Simulation summary

When gaseous Rh(SiH2Cl)(EtCp)Cl(CO) is calculated with ωB97X-D3(BJ), the dipole moment μ is 5.02 D. When the reaction Zn-O + H2S → Zn-SH + H-O of one molecule with one Zn-O bond in glassy InGaZnO4 (mean over 3 typical bonds) is calculated with r2SCAN on r2SCAN+rVV10 geometries (remark: the same calculation in r2SCAN+rVV10 missed its lab check on reaction energies; a learned potential made the glass; the search is unsure in glasses with a metal; many such bonds gave no path; at some sites it includes a lasting rearrangement of the glass), the ΔE_rxn (vs. free molecule + empty glass, negative = favourable) is 1.93 eV. When the reaction Ir(CH2CHCH2)3* → Ir(CH2CHCH2)2* + CH2CHCH2* on Ir(111) precovered with 5.0 O per nm² (1.61 nm² cell) is calculated with harmonic transition-state theory on optB88-vdW//rev-vdW-DF2 (remark: the same calculation in rev-vdW-DF2 missed its lab check on clean surfaces' barriers; DFT didn't follow the whole path; may be too fast, as any rise to the separated fragments isn't counted), the 200 °C forward rate constant, log10(k/s⁻¹) is 10.3, the 300 °C forward rate constant, log10(k/s⁻¹) is 10.7 and the 400 °C forward rate constant, log10(k/s⁻¹) is 11.1. We ran RPBE//rev-vdW-DF2 on the reaction Ni(EtCp)2(g) + 2 SiH2Cl2(g) → NiSi2(s) + 2 cyclo[C(CHCH3)CHCHCHCH](g) + H2(g) + 4 HCl(g) (remark: this method missed its lab check, putting depositions too far uphill) and found that its ΔE_rxn (electronic) is 2.95 eV, its reaction Gibbs energy at 200 °C with all gaseous species at partial pressures of 1 bar is 0.09 eV, its reaction Gibbs energy at 300 °C with all gaseous species at partial pressures of 1 bar is -0.42 eV and its reaction Gibbs energy at 400 °C with all gaseous species at partial pressures of 1 bar is -0.95 eV. When dissolved K in Os (P63/mmc) is calculated with RPBE on r2SCAN geometries (remark: the same calculation in r2SCAN missed its lab check on differences between solutes), the equilibrium E_a for diffusion via vacancies, from the ground-state site is 4.59 eV. We ran optB88-vdW//rev-vdW-DF2 on vtms adsorbed on Al/Cu-terminated η2-CuAl(001) (axes b < c < a) (vtms: vinyltrimethylsilane, SiC5H12) (remark: the same calculation in rev-vdW-DF2 missed its lab check) and found that its adsorption energy E_ads (negative = bound) is -1.82 eV and its formation energy w.r.t. CH4(g) + SiH4(g) + H2(g) is 1.26 eV. We ran rev-vdW-DF2 on the band of the bend of OH bonded to two Hf (the highest in wavenumber of 4 such; one mode per cell) at the reacting site after the step O-H* + MoO2Cl2 → O-MoO2Cl* + HCl on hydroxylated (001)-oriented monoclinic HfO2 surface with 7.6 × 10¹⁴ bridging OH/cm² (1.1 nm² cell) (remark: not checked against measurements; the product may have lower forms) and found that its I_IR per cell (E ⊥ surface) is 0.1 km/mol. When cobalt (Fm-3m, no. 225) (in tension along [100], other stresses relaxed) is calculated with DFT-PBEsol, the interatomic distance for the most elongated Co–Co neighbor pair under 0% tensile strain is 2.452 Å, the interatomic distance for the most elongated Co–Co neighbor pair under 1% tensile strain is 2.460 Å, the interatomic distance for the most elongated Co–Co neighbor pair under 2.5% tensile strain is 2.473 Å, the interatomic distance for the most elongated Co–Co neighbor pair under 5% tensile strain is 2.495 Å, the interatomic distance for the most elongated Co–Co neighbor pair under 7.5% tensile strain is 2.519 Å and the interatomic distance for the most elongated Co–Co neighbor pair under 10% tensile strain is 2.544 Å.